{"compound": "W4O10(PO4)", "space_group": "P2_12_12_1, #19", "method": "DFT-r2SCAN", "nearest neighbours (P–O) [Å]": 1.52, "nearest neighbours (W–O) [Å]": 1.81}
{"compound": "Cd2ZnTe2Se", "space_group": "Cmc21", "method": "r²SCAN+rVV10", "nearest neighbours (Zn–Se) [Å]": 2.45, "nearest neighbours (Zn–Te) [Å]": 2.64, "nearest neighbours (Cd–Se) [Å]": 2.65}
{"compound": "Fe3C-type Pd3Si", "method": "DFT-r2SCAN", "nearest neighbours (Pd–Si) [Å]": 2.36}
{"compound": "SrZn", "space_group": "P6_3/mmc, #194", "method": "r²SCAN+rVV10", "nearest neighbours (Zn–Zn) [Å]": 2.58, "nearest neighbours (Sr–Zn) [Å]": 3.29}
{"compound": "AgGaTeS", "space_group": "Cc, #9", "method": "r²SCAN+rVV10", "nearest neighbours (Ga–S) [Å]": 2.30, "nearest neighbours (Ag–S) [Å]": 2.53, "nearest neighbours (Ga–Te) [Å]": 2.60}
{"compound": "monoclinic Nb6C5", "space_group": "C2/m", "method": "DFT-r2SCAN", "nearest neighbours (Nb–C) [Å]": 2.11}
{"compound": "PbSnIBr3", "space_group": "Cmcm, #63", "method": "r²SCAN+rVV10", "nearest neighbours (Sn–Br) [Å]": 2.98, "nearest neighbours (Sn–I) [Å]": 3.00, "nearest neighbours (Pb–Br) [Å]": 3.02}
{"compound": "SnTaS2", "space_group": "P6_3/mmc, #194", "method": "DFT-r2SCAN", "nearest neighbours (Ta–S) [Å]": 2.47, "nearest neighbours (Sn–S) [Å]": 2.83}
{"compound": "NaAg2RuBr8", "space_group": "P2/m, #10", "method": "r²SCAN+rVV10", "nearest neighbours (Ru–Br) [Å]": 2.49, "nearest neighbours (Ag–Br) [Å]": 2.66, "nearest neighbours (Na–Br) [Å]": 2.88}
{"compound": "Ag2SnTeS2", "space_group": "Imm2, #44", "method": "r²SCAN+rVV10", "nearest neighbours (Sn–S) [Å]": 2.39, "nearest neighbours (Ag–S) [Å]": 2.52, "nearest neighbours (Sn–Te) [Å]": 2.81}
{"compound": "Ge4SiS6", "space_group": "Cc", "method": "r²SCAN+rVV10", "nearest neighbours (Si–S) [Å]": 2.11, "nearest neighbours (Ge–S) [Å]": 2.27}
{"compound": "GaBi (gallium bismide)", "space_group": "P4/nmm, #129", "method": "r²SCAN+rVV10", "nearest neighbours (Ga–Bi) [Å]": 2.86}